| Crystal | System | Theory | Remark | Result |
|---|---|---|---|---|
| Si(OH)$_{3}$-GeH$_{3}$ + CH3C(O)OOH reaction in water (Si-Ge bond oxidation, cluster model of SiGe) | 3 extra explicit H2O, [etchant] = 1 M, multistep oxidation pathway | PBE0-D3(BJ)/SMD//B3LYP-D4 | this method missed its lab check; in ωB97M-V/SMD it lies below a neighboring minimum, so is no barrier from that side | Gibbs energy of the second transition state relative to the separated reactants (H transfer, 25 °C) 53.8 kJ/mol |
| solid Ir(C7H5O2)(CO)2 (C7H5O2 has SMILES O=c1cccccc1[O-]) | molecular crystal, space group P21/c, Z = 4 in the primitive cell, hypothetical structure based on the Rh analogue | PBE0-D4//rev-vdW-DF2 | the same calculation in rev-vdW-DF2 missed its lab check on differences between like compounds | static sublimation energy (no vibrations) 111.9 kJ/mol; sublimation enthalpy at 298 K (estimated as the static energy minus 2RT) 107.0 kJ/mol; D4 dispersion part of the static sublimation energy 117.7 kJ/mol |
| amorphous phase of In-Ga-Zn-O with 2:2:1 cation stoichiometry | O atom (bonded to 1 In and 2 Ga; 2.55 Å from the defect) at interstitial H (charge -1; as H on metal; nearest metals Ga at 1.8 Å, Zn at 1.9 Å, In at 2.0 Å, Ga at 3.3 Å and Zn at 3.7 Å) | r²SCAN | not checked against measurements; a learned potential made the glass; usually not the lowest form at this charge; without the cell's charged background, about 0.2 eV higher per unit of positive charge; with the core hole its sign may differ | initial-state O 1s binding-energy shift (relative to its element's mean in the defect-free film) 0.11 eV; initial-state O 1s binding-energy shift (relative to the same atom without the defect) 0.03 eV |
| P4mm PbTiO$_{3}$(001) ferroelectric capacitor with SrO-terminated SrRuO$_{3}$(001) top and bottom electrodes in short circuit | 17 cation planes thick, ending in TiO2, cubic perovskite SrRuO3 strained to fit the film, abrupt single-domain model, with Sn in place of all the outermost cations at its top interface, polarized toward the top interface, planes counted from the interface that the polarization points away from | r2SCAN+rVV10 | not checked against measurements | density of states at the Fermi level in cation plane 13 6.3e-06 per eV per cation; density of states at the Fermi level in cation plane 14 1.4e-05 per eV per cation; density of states at the Fermi level in cation plane 15 0.00039 per eV per cation; density of states at the Fermi level in cation plane 16 0.00055 per eV per cation; density of states at the Fermi level in cation plane 17 0.0032 per eV per cation |
| pristine W(110) | ordered monolayer of the phosphonic acid C12H27O3P (R-PO(OH)2 → RPO3* + H2, R = dodecyl), packing density 4.04 molecules/nm², 2 per supercell | BEEF-vdW on rev-vdW-DF2 geometries | not checked against measurements | reaction energy per molecule (from the uncoated surface and the gas, negative if favourable) -3.79 eV; work function of the uncoated surface 5.07 eV |
| Ta(NH)Br$_{3}$ adsorbed on the nitrogen-terminated (10$\bar{1}$1) face of epsilon-phase TaN | - | rev-vdW-DF2 | some starts fell apart, so it may be short-lived | N-H bond length within the adsorbate 1.04 Å |
| CsCl-type RhAl(110) / 4 atomic planes of bcc Ta(110) / CsCl-type RhAl(110) junction | layers named in order from the bottom, domain matching 4:6:4 in surface cells, strain within 2.7%, close-packed rows offset in azimuth by 16° then 16° relative to the preceding layer | RPBE | the same calculation in r2SCAN missed its lab check; an idealized interface | work of adhesion (between the Ta and the upper RhAl) 3.42 J/m² |
| stack of MoSe2, MoSe2 and WSe2 (bottom to top) in AbA BcB AbA stacking | anion positions in capital letters, lowest plane first, strained to remove the lattice mismatch | optB86b-vdW | not checked against measurements | spacing between the facing atomic planes of layers 1 and 2 (from the bottom) 3.166 Å; spacing between the facing atomic planes of layers 2 and 3 (from the bottom) 3.179 Å |
| bare TiN(100) surface | reaction HfCp2Cl2 → Hf(C5H5)2Cl* + Cl* (HfCp2Cl2 = dichlorobis(cyclopentadienyl)hafnium), 1.16 nm² periodic slab model | r2SCAN+rVV10 | this method missed its lab check on barriers | activation barrier (from the adsorbed state) 0.46 eV; transition-state energy (relative to the separated reactants) -0.86 eV |
| gas-phase ion-pair formation e⁻ + SiF2(NEt2) → SiF2⁻ + NEt2⁺ (rearranged) + e⁻ | - | CCSD(T)//ωB97X-D3(BJ) | not checked against measurements | thermochemical threshold energy at 0 K 6.89 eV |
| Gd,Ce-codoped t-HfO$_{2}$ (P42/nmc) with 6.25% Gd and 3.12% Ce on the cation sublattice and 1.56% of O sites vacant for charge compensation | relaxed lattice parameters and positions (zero stress), one Hf$_{29}$Gd$_{2}$CeO$_{63}$ SQS, no configurational averaging | r2SCAN+rVV10 | not checked against measurements; 4f levels left out | computed band gap (counting any defect levels) 2.4 eV |
| reactant complex of the gas-phase silylation Ti(N(CH3)2)4 + SiH4 → Ti(N(CH3)2)3(SiH3) + HN(CH3)2 | singlet spin state | PW6B95-D3(BJ)//ωB97X-D3(BJ) | not checked against measurements | enthalpy at 298 K relative to the separated reactants -13.9 kJ/mol |
| gas-phase dissociative electron attachment e⁻ + SiMe2(OSiH3) → SiMe2⁻ + SiH3O | - | r2SCAN-D4//ωB97X-D3(BJ) | not checked against measurements | thermochemical threshold energy at 0 K 4.01 eV |
| amorphous InGaZnO4 of low density (5.53 g/cm³) | O atom (bonded to 1 In and 2 Ga at 1.84 to 2.23 Å), defect-free, quenched sample 4 | LAK on r2SCAN geometries | such values missed their lab check; a learned potential made the glass; the sign means little, as η is near 1 | quadrupole coupling C_Q of ¹⁷O 4.80 MHz |
| an isolated pair of neutral Tl atoms | lowest electronic state found, classical scattering by the repulsive part of the potential, by centre-of-mass energy | scalar-relativistic MP2 | not checked against measurements | momentum-transfer cross section (at 100 eV) 6.31 Å²; momentum-transfer cross section (at 300 eV) 4.23 Å² |
| hydroxylated α-Al2O3(0001), with 15.3 bridging OH per nm² | C atom (in C10H24MoN3; bonded to 3 H and C; one of 6 alike) of the adsorbed product of the step O-H* + Mo(NtBu)2(NMe2)2 → O-Mo(NtBu)2(NMe2)* + HNMe2, coverage 0.73 per nm² | HSE06 ΔSCF on r2SCAN+rVV10 geometries | its lab check passed, but had no case like this; the product may have lower forms | core-level C 1s binding energy (from the vacuum level of the adsorbate-free surface, calibrated to one measured line) 289.34 eV |